Calculated properties

Task: estimate the PBEsol ΔSCF on r2SCAN+rVV10 geometries result for a surface Ti atom (bonded to 5 N, and to Cl of the adsorbate; level with the adsorbate-free surface's top heavy atom; one of 4 alike) beside intact adsorbed WCl5 on bare TiN(100) (coverage 0.86 per nm²) (remark: its lab check passed, but had no case like this).
Answer: EB(Ti 2p3/2) − EB(substrate Ti 2p3/2) 0.06 eV

Q: What does r2SCAN ΔSCF on r2SCAN+rVV10 geometries give for a surface Ti atom (bonded to 6 O; 1.4 Å below the adsorbate-free surface's top heavy atom; one of 2 alike) beside intact adsorbed butanal on hydroxyl-covered anatase TiO2(001) with a terminal OH density of 4.7 × 10¹⁴ cm⁻² (coverage 0.78 per nm²) (remark: the real surface's full reconstruction is left out; at best metastable, as a reacted form is lower; a bond of the surface opens; less sure for a transition metal in a compound)?
A: The EB(Ti 2p3/2) − EB(substrate Ti 2p3/2) is 0.09 eV, the initial-state contribution to the Ti 2p3/2 core-level shift relative to the substrate peak is -0.09 eV and the relaxation contribution to the Ti 2p3/2 chemical shift with respect to the substrate peak is 0.18 eV.

Q: What does r2SCAN ΔSCF on r2SCAN+rVV10 geometries give for a Ti atom (bonded to 4 N, and to 2 Si of the surface) of intact adsorbed Ti(NMe2)4 on clean C54-TiSi2(001) (coverage 0.64 per nm²) (remark: its lab check passed, but had no case like this; the thin slab distorts; the surface is metastable, as it has a lower form; partly dissociated, with a bond stretched by over 18%; less sure for a transition metal in a compound)?
A: The EB(Ti 2p3/2) − EB(substrate Ti 2p3/2) is 1.70 eV, the initial-state contribution to the Ti 2p3/2 core-level shift relative to the substrate peak is 1.84 eV and the relaxation contribution to the Ti 2p3/2 chemical shift with respect to the substrate peak is -0.14 eV.